Computed values

[ωB97M-V//ωB97X-D3(BJ)] gaseous (CH3)2CHNC(N(CH3)2)NC(CH3)2 (remark: not checked against measurements; the ion is at best metastable): adiabatic electron affinity = -0.36 eV
[B2GP-PLYP-D3(BJ)//ωB97X-D3(BJ)] gaseous Li(OAc), name: (acetato)lithium (remark: not checked against measurements; more diffuse functions might bind the anion more): adiabatic electron affinity = 0.14 eV, vertical electron detachment energy of the anion = 0.16 eV
[r2SCAN-D4//ωB97X-D3(BJ)] gaseous GaCl(NH3), name: amminechlorogallium (remark: not checked against measurements; the ion is at best metastable; a dipole-bound anion wouldn't show in this basis): AEA (anion consists of loosely bound fragments) = 0.13 eV
[B2GP-PLYP-D3(BJ)//ωB97X-D3(BJ)] gaseous CuCp(CO), name: carbonyl(cyclopentadienyl)copper (remark: not checked against measurements; the ion is at best metastable): adiabatic electron affinity = -0.35 eV, vertical electron detachment energy of the anion = 0.66 eV
[B2GP-PLYP-D3(BJ)//ωB97X-D3(BJ)] gaseous Si2H5(NiPr2), name: (diisopropylamino)disilane (remark: the ion is at best metastable): adiabatic electron affinity = -0.74 eV
[B2GP-PLYP-D3(BJ)//ωB97X-D3(BJ)] gaseous hmds, name: bis(trimethylsilyl)aminyl radical: adiabatic electron affinity = 2.62 eV
[ωB97M-V//ωB97X-D3(BJ)] gaseous ZrCp(OH)3, name: (cyclopentadienyl)trihydroxozirconium (remark: not checked against measurements; the ion is at best metastable): adiabatic electron affinity = -0.48 eV, vertical electron detachment energy of the anion = 0.81 eV
[ωB97M-V//ωB97X-D3(BJ)] gaseous Zn(tBu)2, name: bis(tert-butyl)zinc (remark: not checked against measurements; the ion is at best metastable): adiabatic electron affinity = -0.23 eV, vertical electron detachment energy of the anion = 0.41 eV
[PBE0-D3(BJ)//ωB97X-D3(BJ)] gaseous MoF2(NH2), name: amidodifluoromolybdenum (remark: not checked against measurements; a ground state's spin is unsure): adiabatic electron affinity = 0.62 eV, vertical electron detachment energy of the anion = 0.66 eV
[ωB97M-V//ωB97X-D3(BJ)] gaseous GeF3(thf), name: trifluoro(tetrahydrofuran)germanium (remark: not checked against measurements): AEA (anion consists of loosely bound fragments) = 3.65 eV
[r2SCAN-D4//ωB97X-D3(BJ)] gaseous B(SH)3, name: tris(sulfanyl)borane (remark: not checked against measurements; the ion is at best metastable): adiabatic electron affinity = 0.06 eV, vertical electron detachment energy of the anion = 1.08 eV
[PBE0-D3(BJ)//ωB97X-D3(BJ)] gaseous nOctSH, name: 1-octanethiol (remark: not checked against measurements; the ion is at best metastable): AEA (anion consists of loosely bound fragments) = -0.52 eV, E(neutral) − E(anion) at the optimised anion geometry (weakly bound fragments) = 2.54 eV
[ωB97M-V//ωB97X-D3(BJ)] gaseous SiMe3, name: trimethylsilyl radical: adiabatic electron affinity = 0.92 eV
[ωB97M-V//ωB97X-D3(BJ)] gaseous PtI2, name: platinum diiodide (remark: not checked against measurements): adiabatic electron affinity = 3.77 eV
[PBE0-D3(BJ)//ωB97X-D3(BJ)] gaseous Cu(acac)(NCMe), name: (acetonitrile)(acetylacetonato)copper (remark: not checked against measurements; the ion is at best metastable; a dipole-bound anion wouldn't show in this basis): adiabatic electron affinity = 0.02 eV
[PBE0-D3(BJ)//ωB97X-D3(BJ)] gaseous SiH(NMe2), name: (dimethylamido)hydridosilicon (remark: not checked against measurements; more diffuse functions might bind the anion more; the ion is at best metastable): adiabatic electron affinity = 0.19 eV, vertical electron detachment energy of the anion = 0.34 eV
[PBE0-D3(BJ)//ωB97X-D3(BJ)] gaseous PH2(SMe), name: (methanethiolato)phosphine (remark: not checked against measurements; the ion is at best metastable): adiabatic electron affinity = -0.13 eV, vertical electron detachment energy of the anion = 1.24 eV
[ωB97M-V//ωB97X-D3(BJ)] gaseous CH3CFCH (remark: not checked against measurements): AEA (anion consists of loosely bound fragments) = 2.01 eV
[CCSD(T)//ωB97X-D3(BJ)] gaseous Ta(NH2)3, name: triamidotantalum (remark: not checked against measurements; spin-contaminated; more diffuse functions might bind the anion more; the ion is at best metastable): adiabatic electron affinity = 0.05 eV, vertical electron detachment energy of the anion = 0.25 eV
[ωB97M-V//ωB97X-D3(BJ)] gaseous WPhF4, name: tetrafluoro(phenyl)tungsten (remark: not checked against measurements): adiabatic electron affinity = 2.17 eV
[r2SCAN-D4//ωB97X-D3(BJ)] gaseous Mo(NH2)4, name: tetraamidomolybdenum (remark: not checked against measurements; a ground state's spin is unsure): adiabatic electron affinity = 0.03 eV, vertical electron detachment energy of the anion = 0.42 eV
[ωB97M-V//ωB97X-D3(BJ)] gaseous CHFCFCF2 (remark: not checked against measurements): adiabatic electron affinity = 1.38 eV
[B2GP-PLYP-D3(BJ)//ωB97X-D3(BJ)] gaseous LiMe, name: methyllithium (remark: not checked against measurements; more diffuse functions might bind the anion more): adiabatic electron affinity = 0.32 eV, vertical electron detachment energy of the anion = 0.30 eV
[ωB97M-V//ωB97X-D3(BJ)] gaseous SiBr3SiBr2 (remark: not checked against measurements): adiabatic electron affinity = 3.42 eV
[PBE0-D3(BJ)//ωB97X-D3(BJ)] gaseous AlH2(OtBu), name: (tert-butoxo)dihydridoaluminium (remark: not checked against measurements; the ion is at best metastable): adiabatic electron affinity = 0.22 eV, vertical electron detachment energy of the anion = 1.00 eV
[ωB97M-V//ωB97X-D3(BJ)] gaseous Sn(Me-amd), name: (N,N'-dimethylacetamidinato)tin (remark: not checked against measurements; a ground state's spin is unsure): adiabatic electron affinity (rearranged anion) = 0.06 eV
[ωB97M-V//ωB97X-D3(BJ)] gaseous SiF3(OCH2CF3), name: trifluoro(2,2,2-trifluoroethoxy)silane (remark: not checked against measurements; the ion is at best metastable): adiabatic electron affinity = -0.25 eV, vertical electron detachment energy of the anion = 2.39 eV
[B2GP-PLYP-D3(BJ)//ωB97X-D3(BJ)] gaseous Zn(allyl)Me, name: (allyl)(methyl)zinc (remark: not checked against measurements; the ion is at best metastable): adiabatic electron affinity = -0.28 eV, vertical electron detachment energy of the anion = 0.35 eV
[B2GP-PLYP-D3(BJ)//ωB97X-D3(BJ)] gaseous SiHMeCl, name: chlorohydrido(methyl)silicon: adiabatic electron affinity = 1.54 eV
[r2SCAN-D4//ωB97X-D3(BJ)] gaseous TeOF, name: fluorooxotellurium (remark: this method's mean absolute error is over its lab check's limit): adiabatic electron affinity = 1.80 eV
[PBE0-D3(BJ)//ωB97X-D3(BJ)] gaseous TiHF, name: fluorohydridotitanium (remark: not checked against measurements; a ground state's spin is unsure): adiabatic electron affinity = 0.65 eV, vertical electron detachment energy of the anion = 0.69 eV
[CCSD(T)//ωB97X-D3(BJ)] gaseous SO2F, name: fluorodioxosulfur: adiabatic electron affinity = 3.88 eV